formula & symmetry & case & theory & remark & result \\
\hline
TlTe2 & P-3m1 & - & DFT (r2SCAN) & - & current spin polarization (I$_{maj}$ − I$_{min}$)/(I$_{maj}$ + I$_{min}$) 0.00 %; smallest principal plasma frequency 7.06 eV; ω$_p$ (maximum over directions) 7.56 eV; ρ$_{0λ}$ 9.8 10⁻¹⁶ Ω m²; product of bulk resistivity and mean free path along the most favourable axis 9.2 10⁻¹⁶ Ω m²; ρλ along the worst axis 10.1 10⁻¹⁶ Ω m² \\
ZnBeS$_2$ & I$\bar{4}$2d & - & G0W0@r2SCAN (with r2SCAN's spin-orbit coupling added) & - & theoretical minimum direct band gap (G0W0+SOC) 4.71 eV; theoretical G0W0+SOC direct–fundamental gap difference 0.00 eV \\
LiCaCuSiS$_4$ & I$\bar{4}$ & - & DFT (r2SCAN) & without LO-TO splitting & highest optical phonon frequency at Γ 526 1/cm \\
TaMoCN(10$\bar{1}$0) & P3m1 & - & DFT (r2SCAN) & - & E$_{surf}$ 3.20 J m⁻² \\
SnBi & Fm$\bar{3}$m & - & r2SCAN+rVV10 & - & bulk modulus 55 GPa \\
Si$_{41}$C$_{39}$ & P$\bar{4}$ & - & DFT (r2SCAN) & - & theoretical density 3.19 g cm⁻³; E$_{compound}$ − E$_{competing}$ phases 44 meV/atom; energy of cohesion 6.35 eV atom⁻¹ \\
Ca$_3$Lu$_2$Si$_3$O$_{12}$ & Ia$\bar{3}$d & - & DFT (r2SCAN) & - & electron density-of-states effective mass 0.64 m_e; valence-band DOS effective mass 1.63 m_e; minimum interband spacing to the next-higher band over near-edge electron states 0.92 eV; lightest principal electron mass 0.65 m_e; heaviest principal electron mass 0.65 m_e; abs(E$_c$↑ − E$_c$↓) 0.00 eV \\
Ba2CdSe3 & Pnma & - & r2SCAN+rVV10 & - & bulk modulus 41 GPa \\
Tl$_2$TaNb$_2$S$_6$ & R32 & - & r2SCAN+rVV10 & - & enthalpy of formation -1.15 eV atom⁻¹ \\
LiAl5S8 & I-4m2 & - & DFT (r2SCAN) & - & TDDFT reflectance at 58.4 nm 7 %; TDDFT reflectance at 30.4 nm 0.18 %; absorption length at 58.4 nm (TDDFT) 25.1 nm; absorption length at 30.4 nm (TDDFT) 464.6 nm \\
ordered Sn$_{0.75}$Ge$_{0.25}$O$_2$ & Immm & - & DFT (r2SCAN) & - & cell volume per atom 11.4 Å3/atom \\
PaTcGe & P-62m & - & DFT (r2SCAN) & - & theoretical density 11.70 g cm⁻³; E$_{compound}$ − E$_{competing}$ phases 87 meV/atom; energy of cohesion 5.99 eV atom⁻¹; DOS(E$_F$) 0.69 per eV per atom \\
NaAgAl2O4 & P-3m1 & temperature: 300 & Boltzmann equation in PET-MAD, on a structure that the potential relaxed and DFT didn't & - & mean lattice thermal conductivity κ$_L$ at 300 K (BTE, machine learning potential) 23.04 W/(m·K); maximum directional lattice thermal conductivity κ$_{lat}$ at T = 300 K (BTE with MLIP force constants) 30.24 W/(m·K); lowest directional lattice thermal conductivity at 300 K from the Boltzmann transport equation with a machine-learning interatomic potential 8.65 W/(m·K); ratio of largest to smallest principal lattice thermal conductivity at 300 K from the phonon Boltzmann equation with a machine-learnt potential 3.50; MLIP-BTE average κ$_{lat}$ at 300 K with no isotope scattering 23.67 W/(m·K); phonon ⟨Γ/ω⟩ at 300 K (MLIP, BTE) 1.06 % \\
Sc$_2$B$_2$O(01$\bar{1}$8) & R$\bar{3}$m & - & DFT (r2SCAN) & - & workfunction 3.32 eV \\
Ca$_6$Sn$_2$NF(111) & Fm$\bar{3}$m & - & DFT (r2SCAN) & - & IP 3.38 eV \\
BaTa$_2$Se$_4$ & Pbcm & temperature: 600, bands: hse06, carriers: holes, doping: 19 & strained cells' levels (r2SCAN, without spin-orbit coupling) & - & hole deformation potential 2.4 eV \\
Mn$_4$Co$_4$GeSi$_3$ & Pm & - & DFT (r2SCAN) & - & magnetization M 1.33 μB per atom \\
BeNiO$_2$ & P4$_2$/mmc & - & DFT (r2SCAN) & - & shear modulus G 102 GPa; Young's modulus 264 GPa \\
Ga$_2$OF$_4$(1$\bar{1}$0) & P$\bar{1}$ & - & DFT (r2SCAN) & - & E$_{surf}$ 0.72 J m⁻² \\
HfTi$_3$Ir$_4$GeSb$_3$ & R3m & - & phonons alone in r2SCAN, at 300 K & - & electron mean free path at 300 K 2.0 nm \\
Li$_2$BC$_9$ & Amm2 & - & DFT (r2SCAN) & - & shear modulus G 118 GPa; Young's modulus 283 GPa \\
Ti$_2$O$_3$F$_2$ & C2/c & - & PBE0 & - & cell volume per atom 11.1 Å3/atom \\
Ni$_2$InP(001) & Pmmn & no spin & DFT (PBEsol) & - & E$_{surf}$ 0.98 J m⁻² \\
ZnZr6S4 & Cmcm & - & DFT (r2SCAN) & - & median-to-maximum ratio of the plasma frequencies along the three principal axes 0.87; solar absorptance of a flat surface 42 %; visible light transmittance of a film 10 nm thick 27 %; plasmonic quality factor −ε$_1$/ε$_2$ at 633 nm 0.17; optical reflectance for 633 nm light 57 %; reflectance difference between polarizations at 633 nm 2 points \\
Cu$_2$ScO$_4$ & C2/c & - & r2SCAN+U & - & mean free path at which the normalized cumulative κ$_{ph}$ reaches 0.5 at 300 K in r²SCAN+U BTE calculations 44.5 nm; Γ$_{4ph}$/Γ$_{total}$ of heat-carrying phonons at 300 K (r2SCAN+U, BTE) 3.1 %; relative increase in r²SCAN+U κ$_{ph}$ at T = 300 K with isotope scattering switched off 1.3 % \\
Pd$_6$Au$_2$O$_9$ & C2/c & - & DFT (r2SCAN) & - & theoretical density 8.72 g cm⁻³; energy of cohesion 3.77 eV atom⁻¹; DOS(E$_F$) 0.105 per eV per atom \\
Ba$_2$Hf$_2$Ge$_3$O$_{12}$ & I4$_1$/acd & - & hybrid DFT (HSE06) & - & theoretical E$_g$ 4.69 eV \\
La3YO6 & R-3 & window: 120 400 & hybrid DFT (HSE06) & - & wavenumber of the most intense Raman band in the 120–400 cm⁻¹ region at the HSE06 level 287 1/cm; HSE06-calculated scattering efficiency S of the strongest Raman band in the 120–400 cm⁻¹ region 115.2 10⁻⁹ per cm and steradian; total Raman dS/dΩ (HSE06, non-LO modes, 120–400 cm⁻¹) 371.8 10⁻⁹ per cm and steradian; Raman area ratio A$_{peak}$/A$_{total}$ (strongest peak within 120–400 cm⁻¹ over full spectrum, HSE06) 28 %; HSE06 maximum zone-center phonon frequency without the non-analytical term correction 563 1/cm \\
Nb$_2$O$_3$F$_3$ & I2$_1$3 & - & DFT (r2SCAN) & - & v$_F$ (rms) 3.97 10⁵ m/s \\
calcite-type gallium borate & R$\bar{3}$c & - & DD-RSH-CAM with spin-orbit coupling & - & theoretical DD-RSH-CAM direct–fundamental gap difference E$_g$,dir − E$_g$ 0.00 eV \\
HfZrSb & Pnma & - & DFT (r2SCAN) & - & cell volume per atom 22.3 Å3/atom \\
Ba$_2$Ti$_3$O$_8$ & C2/m & - & DFT (r2SCAN) & - & magnetization M 0.00 μB per atom \\